Computed values

formula; case; functional; remark; result
AlCl/W(110) adsorption system; -; r2SCAN+rVV10//rev-vdW-DF2; the same calculation in rev-vdW-DF2 missed its lab check; "adsorption energy ΔE_ads (exothermic negative) -3.39 eV; E_form (ref. Al(s), HCl(g), H2(g)) -2.62 eV"
bare (0001) face of ruthenium; "reaction [C6H15O3Si]* + MoO2Cl2 → Cl* + [C6H15O3Si]MoO2Cl* at a full inhibitor layer of trimethoxy(propyl)silane (bound by Si(nPr)(OMe)3 → SiC6H15O3* + ½ H2; 1.9 per nm²), 1.57 nm² cell, gas at 10 Pa"; transition-state theory on rev-vdW-DF2//r2SCAN+rVV10; "not checked against measurements; from a constrained structure, not a true saddle; other bonds change too; the adsorbed precursor is ionized, so this holds only at about one per cell; the product can fall back, so it assumes a further step that takes 1 s; the top may be a constrained point on the way into the layer; with estimated vibrations"; "log10 of the net rate per site in s⁻¹ at 250 °C, for this reaction in the absence of competing ones -6.5; log10 of the net rate per site in s⁻¹ at 400 °C, for this reaction in the absence of competing ones -8.1; log10 of the net rate per site in s⁻¹ at 550 °C, for this reaction in the absence of competing ones -9.0"